Computed values

Mg atom dissolved interstitially in amorphous Ti42Si8N50, relaxed from the largest voids, mean over sites by r2SCAN (remark: not checked against measurements; a learned potential made the glass) -> solution energy (against bulk Mg) -0.55 eV
TiAlN2 (I4_1/amd), oxygen trapped by the titanium vacancy, O next to 1 N and 1 Al, one Al atom moved from its own site to a site of Ti, host N displaced off the lattice sites, including the vacancy's formation, O taken from O2 gas, removed Ti referred to the pure element by PBEsol on rescaled r2SCAN geometries (remark: not checked against measurements; a site further from the vacancy may bind it more) -> solution energy (without zero-point energy) 3.46 eV, solution energy (with zero-point energy from r2SCAN) 3.51 eV
Al atom dissolved interstitially in amorphous Cu50Ta50, relaxed from the largest voids, mean over sites by PBEsol on r2SCAN geometries (remark: not checked against measurements; a learned potential made the glass) -> solution energy (against bulk Al) -0.25 eV, solution energy at the easiest hop's saddle (against bulk Al) 0.84 eV
ZrB2 (P6/mmm), hydrogen trapped by the boron vacancy, H next to 1 B, including the vacancy's formation, H taken from H2 gas, removed B referred to the pure element by PBEsol on rescaled r2SCAN geometries (remark: not checked against measurements) -> solution energy (without zero-point energy) 2.73 eV, solution energy (with zero-point energy from r2SCAN) 2.79 eV
an extra Mo atom in silicon-rich hydrogenated amorphous silicon nitride (SiN:H) with 13% H, charge 0, mean over cells' lowest sites by r2SCAN (remark: not checked against measurements; the glass is a bond-switching model) -> solution energy (against bulk Mo) 2.04 eV, solution energy (against a free Mo atom) -3.58 eV
amorphous SiO2 structure of typical density obtained via bond-switching moves, one triplet O2 molecule, at one cell's lowest site, centred 3.02 Å from the nearest atom of the undisturbed glass, closest contact O to O 3.02 Å by PBE0-D3(BJ) on r2SCAN+rVV10 geometries (remark: not checked against measurements; the glass is a bond-switching model; the search can miss sites where the gas takes an electron or reacts) -> solution energy (from the free gas, negative if bound) -0.21 eV
W (Im-3m), H trapped at a vacancy, H next to 5 W, including the vacancy's formation, H taken from H2 gas by RPBE on rescaled r2SCAN geometries (remark: not checked against measurements; it has a very soft mode at the vacancy, so its vibrations are rough) -> solution energy (with zero-point energy from r2SCAN) 3.07 eV
TiSi2 (Fddd), substitutional Pt impurity at the Si site, rich limits set by the pure elements or spontaneous vacancies, ignoring other compounds by PBEsol on r2SCAN geometries (remark: not checked against measurements) -> solution energy (Ti-rich, Pt from bulk Pt) -0.11 eV, solution energy (Si-rich, Pt from bulk Pt) 0.90 eV
Cd atom dissolved interstitially in amorphous InGaZnO4, charge +2, Fermi level at mid-gap, mean over cells' lowest sites by HSE06 on r2SCAN geometries (remark: not checked against measurements; a learned potential made the glass; the glass settled further in some cells) -> solution energy (against a free Cd atom) -3.14 eV
Bi atom dissolved interstitially in amorphous W2N, relaxed from the largest voids, mean over sites by RPBE on r2SCAN geometries (remark: not checked against measurements; a learned potential made the glass) -> solution energy (against bulk Bi) 2.11 eV
a-C:H with 36 at.% H (modeled as C96H54), one CH4 molecule, at one cell's lowest site, centred 2.79 Å from the nearest atom of the undisturbed glass, closest contact H to H 2.20 Å by r2SCAN+rVV10 (remark: not checked against measurements; the glass is a bond-switching model) -> solution energy (from the free gas, negative if bound) -0.39 eV, zero-point correction to the solution energy 0.04 eV
MoSi2 (I4/mmm), W on Mo's site by optB86b-vdW on r2SCAN geometries (remark: not checked against measurements; may not be converged with the cell's size) -> solution energy (against bulk W and bulk Mo) 0.44 eV
TiN (Fm-3m), Ru on N's site, rich limits set by the pure elements or spontaneous vacancies, ignoring other compounds by r2SCAN (remark: not checked against measurements) -> solution energy (Ti-rich, Ru from bulk Ru) 5.32 eV, solution energy (N-rich, Ru from bulk Ru) 7.54 eV
Ni interstitial in hydrogenated amorphous silicon carbonitride (a-SiCN:H, 39 at.% H), charge -1, Fermi level at mid-gap, mean over cells' lowest sites by PBEsol on r2SCAN geometries (remark: not checked against measurements; the glass is a bond-switching model) -> solution energy (against bulk Ni) 2.23 eV, solution energy (against a free Ni atom) -3.22 eV
NiSi (Pnma), Cl trapped at a vacancy of Ni, Cl next to 5 Ni and 1 Si, one Si atom moved from its own site to a site of Ni, including the vacancy's formation, Cl taken from Cl2 gas, removed Ni referred to the pure element by r2SCAN+rVV10 on rescaled r2SCAN geometries (remark: not checked against measurements) -> solution energy (without zero-point energy) 4.56 eV, solution energy (with zero-point energy from r2SCAN) 4.58 eV
Ni3Si (Pm-3m), N trapped at a vacancy of Ni, N next to 5 Ni, including the vacancy's formation, N taken from N2 gas, removed Ni referred to the pure element by r2SCAN (remark: not checked against measurements) -> solution energy (without zero-point energy) 2.68 eV, solution energy (with zero-point energy) 2.72 eV
CuAl2 (I4/mcm), nitrogen trapped by the copper vacancy, N next to 4 Al, including the vacancy's formation, N taken from N2 gas, removed Cu referred to the pure element by RPBE on rescaled r2SCAN geometries (remark: not checked against measurements) -> solution energy (without zero-point energy) 0.02 eV, solution energy (with zero-point energy from r2SCAN) 0.05 eV
TaC (Fm-3m), substitutional Zn impurity at the Ta site, rich limits set by the pure elements or spontaneous vacancies, ignoring other compounds by optB86b-vdW on r2SCAN geometries (remark: not checked against measurements) -> solution energy (Ta-rich, Zn from bulk Zn) 2.86 eV, solution energy (C-rich, Zn from bulk Zn) 2.26 eV
Ir atom dissolved interstitially in amorphous Pd80Si20, relaxed from the largest voids, mean over sites by RPBE on r2SCAN geometries (remark: not checked against measurements; a learned potential made the glass) -> solution energy (against bulk Ir) 0.98 eV
Rh atom dissolved interstitially in amorphous NbN, relaxed from the largest voids, mean over sites by PBEsol on r2SCAN geometries (remark: not checked against measurements; a learned potential made the glass; the glass settled further at some sites) -> solution energy (against bulk Rh) 0.09 eV
Zn atom dissolved interstitially in amorphous LaAlO3, charge 0, mean over cells' lowest sites by HSE06 on r2SCAN geometries (remark: not checked against measurements; a learned potential made the glass) -> solution energy (against a free Zn atom) 0.65 eV
organosilicate glass (SiCOH) with two methyl groups to three Si (modelled as Si27C18O45H54), one NO molecule, at one cell's lowest site, centred 2.84 Å from the nearest atom of the undisturbed glass, closest contact N to H 2.65 Å by r2SCAN+rVV10 (remark: not checked against measurements; the glass is a bond-switching model; the search can miss sites where the gas takes an electron or reacts) -> solution energy (from the free gas, negative if bound) -0.33 eV, zero-point correction to the solution energy 0.02 eV
OH-containing amorphous SiO2 (OH/Si molar ratio 1/6, cell composition Si36O75H6), one N2 molecule, at one cell's lowest site, centred 3.23 Å from the nearest atom of the undisturbed glass, closest contact N to O 3.16 Å by PBE0-D3(BJ) on r2SCAN+rVV10 geometries (remark: not checked against measurements; the glass is a bond-switching model) -> solution energy (from the free gas, negative if bound) -0.32 eV
Sb atom dissolved interstitially in amorphous Ti42C17N41, relaxed from the largest voids, mean over sites by PBEsol on r2SCAN geometries (remark: not checked against measurements; a learned potential made the glass) -> solution energy (against bulk Sb) 1.10 eV